First-principles data

Within MACE-MPA-0 (machine-learned potential), InYPd5AsP in #99 (remark: without LO-TO splitting) is found to have a highest phonon wavenumber at q = 0 (without LO–TO splitting) of 292 cm^-1.
Within PET-OMAD-S (machine-learned potential), MgTiIrGa in #216 (remark: without LO-TO splitting) is found to have a highest phonon wavenumber at q = 0 (without LO–TO splitting) of 332 cm^-1.
Within GFN1-xTB (tight binding), Nb5Se2 in I4/mmm (remark: doubtful: it relaxed to a cell whose proportions differ from the given one's by over 8%; without LO-TO splitting) is found to have a highest phonon wavenumber at q = 0 (without LO–TO splitting) of 182 cm^-1.
Ti3Ni2Al in #123 was studied in PET-OMat-S (machine-learned potential) (remark: without LO-TO splitting), where its highest phonon wavenumber at q = 0 (without LO–TO splitting) equals 309 cm^-1.
MgZnSe2 in P-6m2 (+2% uniaxial strain along [0001]) was studied in DFT (LDA) (remark: without LO-TO splitting), where its highest phonon wavenumber at q = 0 (without LO–TO splitting) equals 335 cm^-1.
Within PET-OMat-S (machine-learned potential), VRuCoSi3 in Pmm2 (remark: without LO-TO splitting) is found to have a highest phonon wavenumber at q = 0 (without LO–TO splitting) of 355 cm^-1.
C22H14N2 in #14 (pressure: 3 GPa) was studied in r²SCAN+D3(BJ) (remark: without LO-TO splitting), where its highest phonon wavenumber at q = 0 (without LO–TO splitting) equals 3557 cm^-1.
Within rigid-ion Morse (force field), tetragonal calcium titanium oxide (under uniaxial strain of -0.75% in the [110] direction) (remark: without LO-TO splitting) is found to have a highest phonon wavenumber at q = 0 (without LO–TO splitting) of 902 cm^-1.